First-principles data

When a native C interstitial (C<sub>i</sub>) in 3C-SiC (space group F-43m) (3C polytype, charge +1, spin 1/2, about D2 symmetry, nucleus: C with 1 C at 1.31 Å and 2 Si at 1.83 Å, part of the defect and with the most spin, mean of 2 alike) is calculated with HSE06, the principal ¹³C hyperfine value (smallest in size) is -17.1 MHz, the principal ¹³C hyperfine value (middle in size) is -26.4 MHz, the principal ¹³C hyperfine value (largest in size) is 96.9 MHz and the core-polarization part of the isotropic ¹³C hyperfine coupling is -40.9 MHz.